{"formula": "wurtzite AlP", "sg": "P63mc", "case": "-3.6% biaxial strain in the (11-20) plane, other dimensions held", "xc": "WC", "average electron effective mass [m_0]": 0.32}
{"formula": "trigonal ordered Mg₀.₂₅Cd₀.₂₅Zn₀.₅S", "sg": "P3m1, no. 156", "case": "-3% uniaxial deformation along [0001]", "xc": "GGA-PBEsol", "average electron effective mass [m_0]": 0.16}
{"formula": "trigonal Pb₄HgSnS₆ (lead mercury tin sulfide)", "sg": "P3̄m1, no. 164", "xc": "LDA", "average electron effective mass [m_0]": 0.16}
{"formula": "monoclinic Cd₃In₂GeO₈", "sg": "Cm, no. 8", "case": "-2% uniaxial deformation along [100]", "xc": "LDA", "average electron effective mass [m_0]": 0.16}
{"formula": "willemite-II Si₃N₄", "sg": "I4̄3d, no. 220", "xc": "GGA-PBE", "average electron effective mass [m_0]": 0.73, "experimental value": "Si3N4 (amorphous): electron mass = 0.5 m_e (film, approximate value)"}
{"formula": "orthorhombic SnSi₂O₆", "sg": "C222, no. 21", "xc": "GGA-PBE", "average electron effective mass [m_0]": 0.65}
{"formula": "high-temperature Ru₂Ge₃", "case": "biaxially strained by +0.75% in the (001) plane", "xc": "mBJ", "remark": "doubtful: the gap is so narrow that the bands may be inverted", "average electron effective mass [m_0]": 1.94}
{"formula": "rhombohedral ScGaO₃ (scandium gallium oxide)", "sg": "R32, no. 155", "xc": "LDA", "average electron effective mass [m_0]": 0.42}
{"formula": "rhombohedral Hf₄Pt₃NiGe₄ (hafnium platinum nickel germanide)", "sg": "R3m, no. 160", "xc": "r²SCAN", "average electron effective mass [m_0]": 1.12}
{"formula": "monoclinic ordered W₀.₂₅Mo₀.₇₅O₃", "sg": "Pm, no. 6", "case": "+1.5% uniaxial deformation along [100]", "xc": "PBE+rVV10L", "average electron effective mass [m_0]": 1.12}
{"formula": "monoclinic HfPtS₄ (hafnium platinum sulfide)", "sg": "P2/m, no. 10", "case": "+1.5% biaxial strain in (100), no Poisson relaxation", "xc": "rev-vdW-DF2", "average electron effective mass [m_0]": 0.43}
{"formula": "Li8PtO6", "sg": "R-3", "case": "at 2.5 GPa", "xc": "vdW-DF-cx", "average electron effective mass [m_0]": 3.20}
{"formula": "tetragonal ordered Al₀.₅Ga₀.₅P", "sg": "P4̄m2, no. 115", "xc": "GGA-PBE", "remark": "doubtful", "average electron effective mass [m_0]": 0.36}
{"formula": "cubic Na₂LuAgI₆ (sodium lutetium silver iodide)", "sg": "Fm3̄m, no. 225", "xc": "GGA-PBEsol", "average electron effective mass [m_0]": 0.33}
{"formula": "SiH", "sg": "P-3m1", "case": "-1% biaxial strain in the (0001) plane", "xc": "r²SCAN", "average electron effective mass [m_0]": 0.30}
{"formula": "monoclinic Mg₅Zn₂O₇ (magnesium zinc oxide)", "sg": "C2/m, no. 12", "xc": "GGA-PBEsol", "average electron effective mass [m_0]": 0.31}
{"formula": "LaScAl2O6", "sg": "P-3m1", "case": "-0.5% biaxial strain in the (10-10) plane", "xc": "GGA-PBE", "average electron effective mass [m_0]": 0.41}
{"formula": "orthorhombic Al₂B₃N₄P", "sg": "Imm2, no. 44", "case": "+3.38% [001]/[100] shear strain", "xc": "GGA-PBE", "average electron effective mass [m_0]": 0.52}
{"formula": "rhombohedral ordered Cd₀.₆Zn₀.₄S₀.₆Se₀.₄", "sg": "R3m, no. 160", "case": "-4.5% uniaxial deformation along [11̄00]", "xc": "GGA-PBEsol", "average electron effective mass [m_0]": 0.10}
{"formula": "orthorhombic Ba₂PbTiO₆ (barium lead titanium oxide)", "sg": "Pmm2, no. 25", "case": "-1.2% uniaxial deformation along [100]", "xc": "r²SCAN", "average electron effective mass [m_0]": 0.28}
{"formula": "PbAl2ZrO6", "sg": "P4/mmm", "xc": "GGA-PBEsol", "average electron effective mass [m_0]": 0.68}
{"formula": "trigonal La₃YO₆ (lanthanum yttrium oxide)", "sg": "P3m1, no. 156", "xc": "AM05", "remark": "doubtful", "average electron effective mass [m_0]": 1.57}
{"formula": "rhombohedral Si₂O₃H₂", "sg": "R3̄, no. 148", "case": "+2.4% axial strain along [0001] at fixed cross-section", "xc": "r²SCAN+D3(BJ)", "average electron effective mass [m_0]": 1.45}
{"formula": "GeSi2O6", "sg": "C222", "case": "+1% uniaxial strain along [001], other dimensions held", "xc": "GLLB-SC", "average electron effective mass [m_0]": 0.60}